Calculated properties

Compound & Space group & Case & Method & Remark & Result \\
\hline
Pt4Ni4Ga & - & (100) film, about 8 Å thick (on the ordered crystal's own axes), with Fe for the outermost Ni & HSE & - & calculated band gap 0.00 eV \\
Nb2WReSe8 & Pmm2 & neutral Re-on-Se antisite (site 4 of 4), 24-atom cell & PBEsol+DMFT & - & largest lasting moment of a d shell in the paramagnet 0.099 μB; largest instantaneous moment of a d shell 1.697 μB \\
In6NP3As2 & Cm & neutral In vacancy (site 1 of 6), 36-atom cell, from the pure elements & GGA-PBEsol & doubtful & formation energy 2.13 eV \\
orthorhombic Pd4BiAs3 & Imm2, no. 44 & (010) surface plane, 6.0 Å slab & HSE & - & calculated band gap 0.00 eV \\
rhombohedral KRhTe2 & R-3m, no. 166 & neutral oxygen in an interstitial position, 28 atoms/cell & r²SCAN & - & largest shift of a host atom 0.251 Å \\
orthorhombic Ag3AsS4 & Pmn21, no. 31 & substitutional iridium on the arsenic site, 1 of 4 replaced & GGA-PBEsol & - & lattice constant a 7.757 Å; lattice constant b 6.828 Å; lattice constant c 6.535 Å; mean distance from the doped site to its 4 nearest neighbours 2.210 Å; change in volume per atom -0.442 % \\
monoclinic Pd8Zn2Sb & C2/m, no. 12 & (110) surface plane, 3.9 Å slab & vdW-DF-cx & doubtful: it includes the strain energy of another functional's geometry & surface energy 1.96 J/m2 \\
monoclinic MnBiS2Br & C2/m, no. 12 & - & LDA & not the ground state & largest spin moment on one atom 4.544 μB \\